Computed values

Task: estimate the r2SCAN+D4 result for PtSiS (R3m, No. 160).
Answer: modulus of rigidity 50 GPa and Young's modulus (Y) 135 GPa

Task: estimate the PBEsol result for ScTi6B4N5 (R3m, No. 160).
Answer: modulus of rigidity 216 GPa and Young's modulus (Y) 514 GPa

Task: estimate the r2SCAN result for InGa3N4 (I-42m, No. 121).
Answer: modulus of rigidity 93 GPa and Young's modulus (Y) 239 GPa

Q: What does r2SCAN give for LiMgV4N6 (P6_322, No. 182)?
A: The modulus of rigidity is 192 GPa and the Young's modulus (Y) is 465 GPa.

Q: What does r2SCAN give for CoNi2Cu (P4/mmm, No. 123)?
A: The modulus of rigidity is 83 GPa and the Young's modulus (Y) is 219 GPa.

Q: What does r2SCAN+rVV10 give for Bi2Nb3Te5 (I-43m)?
A: The modulus of rigidity is 65 GPa and the Young's modulus (Y) is 160 GPa.

Q: What does r2SCAN+U give for CuNi3O4 (I4/mmm, No. 139)?
A: The modulus of rigidity is 92 GPa and the Young's modulus (Y) is 239 GPa.

Q: What does r2SCAN give for strontium chromate (I4_1/a, No. 88)?
A: The modulus of rigidity is 32.3 GPa and the Young's modulus (Y) is 85 GPa.

Q: What does r2SCAN give for Ag2InAlO4 (P-3m1, No. 164)?
A: The modulus of rigidity is 39 GPa and the Young's modulus (Y) is 107 GPa.

Task: estimate the r2SCAN+U result for Na5NiO4 (Pbca, No. 61).
Answer: modulus of rigidity 27 GPa and Young's modulus (Y) 70 GPa

Q: What does r2SCAN+rVV10 give for α-KrF2 (I4/mmm)?
A: The modulus of rigidity is 9 GPa and the Young's modulus (Y) is 23 GPa.

Task: estimate the r2SCAN+U result for delafossite silver cobalt oxide (R-3m, No. 166).
Answer: modulus of rigidity 59 GPa and Young's modulus (Y) 160 GPa

Task: estimate the r2SCAN+U result for RaNiO3 (P6_3/mmc, No. 194).
Answer: modulus of rigidity 34 GPa and Young's modulus (Y) 90 GPa

Task: estimate the PBEsol result for MgMo2C3 (P6_3/mmc, No. 194).
Answer: modulus of rigidity 123 GPa and Young's modulus (Y) 317 GPa

Q: What does r2SCAN give for LaAuIn4 (Cmcm)?
A: The modulus of rigidity is 21 GPa and the Young's modulus (Y) is 58 GPa.

Q: What does r2SCAN+rVV10 give for AgInSnSe4 (I-4)?
A: The modulus of rigidity is 15 GPa and the Young's modulus (Y) is 40 GPa.

Task: estimate the r2SCAN result for GeSiS4 (I-4).
Answer: modulus of rigidity 19 GPa and Young's modulus (Y) 46 GPa

Q: What does r2SCAN+rVV10 give for tellurium dioxide (P2_12_12_1, No. 19)?
A: The modulus of rigidity is 34 GPa and the Young's modulus (Y) is 76 GPa.
Experiment gives TeO2 (amorphous) a Young's modulus of 50.7 GPa (298 K, ultrasonic). Experiment gives TeO2 (tetragonal, P41212) a shear modulus of 20.42 GPa (293 K, Hill average from single-crystal constants, ultrasonic pulse).

Task: estimate the r2SCAN result for PbSc2Te3Se (Pnma).
Answer: modulus of rigidity 25 GPa and Young's modulus (Y) 65 GPa

Q: What does r2SCAN give for HfTi2VCN3 (P4/mmm, No. 123)?
A: The modulus of rigidity is 189 GPa and the Young's modulus (Y) is 457 GPa.

Q: What does r2SCAN give for ScZrPd6 (I4mm, No. 107)?
A: The modulus of rigidity is 71 GPa and the Young's modulus (Y) is 187 GPa.

Q: What does r2SCAN give for Na2PdAu3 (R-3m, No. 166)?
A: The modulus of rigidity is 37 GPa and the Young's modulus (Y) is 97 GPa.

Task: estimate the r2SCAN+U result for Ba3VO5 (I4/mcm, No. 140).
Answer: modulus of rigidity 35 GPa and Young's modulus (Y) 92 GPa

Q: What does r2SCAN+rVV10 give for MgRhBi (I4/mmm, No. 139)?
A: The modulus of rigidity is 34 GPa and the Young's modulus (Y) is 89 GPa.